Computed values

CuGaBrCl₃ (space group P1) was studied in r2SCAN+rVV10, where its Vzz(Cu) equals -0.86 ×10²¹ V/m², its quadrupole asymmetry parameter for copper equals 0.85, its size of the Cu NMR quadrupolar coupling CQ equals 4.59 MHz, its position of the highest-frequency peak in the copper NQR spectrum equals 2.55 MHz, its Vzz(Ga) equals -0.21 ×10²¹ V/m² and its quadrupole asymmetry parameter for gallium equals 0.87.
Ca₂Ni₃O₈ (space group C2/m) was studied in r2SCAN+U, where its Vzz(Ca) equals -4.71 ×10²¹ V/m², its quadrupole asymmetry parameter for calcium equals 0.07, its size of the Ca NMR quadrupolar coupling CQ equals 4.65 MHz and its position of the highest-frequency peak in the calcium NQR spectrum equals 0.995 MHz.
Ba₂La₄Bi₃N₂ (space group I4/mmm) was studied in r2SCAN+rVV10, where its Vzz(Ba) equals -7.43 ×10²¹ V/m², its quadrupole asymmetry parameter for barium equals 0.00, its size of the Ba NMR quadrupolar coupling CQ equals 42.4 MHz, its position of the highest-frequency peak in the barium NQR spectrum equals 21.2 MHz, its Vzz(La) equals -25.9 ×10²¹ V/m² and its quadrupole asymmetry parameter for lanthanum equals 0.34.
Within r2SCAN+rVV10, ScSe2I2 (space group P-1) is found to have a Vzz(Sc) of 0.60 ×10²¹ V/m², a quadrupole asymmetry parameter for scandium of 0.35, a size of the Sc NMR quadrupolar coupling CQ of 3.20 MHz and a position of the highest-frequency peak in the scandium NQR spectrum of 0.678 MHz.
KBa₄B₃N₆ (space group Im3̄m) was studied in r2SCAN meta-GGA, where its Vzz(K) equals 0.00 ×10²¹ V/m², its Vzz(Ba) equals -6.76 ×10²¹ V/m², its quadrupole asymmetry parameter for barium equals 0.00, its size of the Ba NMR quadrupolar coupling CQ equals 38.5 MHz, its position of the highest-frequency peak in the barium NQR spectrum equals 19.3 MHz and its Vzz(B) equals -3.55 ×10²¹ V/m².
Within r2SCAN meta-GGA, Na₈As₂S (space group C2/m) is found to have a Vzz(As) of -3.90 ×10²¹ V/m², a quadrupole asymmetry parameter for arsenic of 0.69, a size of the As NMR quadrupolar coupling CQ of 29.3 MHz, a position of the highest-frequency peak in the arsenic NQR spectrum of 15.8 MHz, a Vzz(S) of 1.05 ×10²¹ V/m² and a quadrupole asymmetry parameter for sulfur of 0.93.
K₂CuAl₃F₁₂ (space group R3̄m) was studied in r2SCAN meta-GGA, where its Vzz(K) equals -0.182 ×10²¹ V/m², its quadrupole asymmetry parameter for potassium equals 0.00, its size of the K NMR quadrupolar coupling CQ equals 0.265 MHz, its position of the highest-frequency peak in the potassium NQR spectrum equals 0.133 MHz, its Vzz(Cu) equals 4.66 ×10²¹ V/m² and its quadrupole asymmetry parameter for copper equals 0.00.
Within r2SCAN meta-GGA, Mn3Pd4Sn (space group I4/mmm) is found to have a Vzz(Pd) of -3.62 ×10²¹ V/m², a quadrupole asymmetry parameter for palladium of 0.85, a size of the Pd NMR quadrupolar coupling CQ of 57.8 MHz, a position of the highest-frequency peak in the palladium NQR spectrum of 15.7 MHz, a Vzz(Sn) of 0.39 ×10²¹ V/m² and a quadrupole asymmetry parameter for tin of 0.00.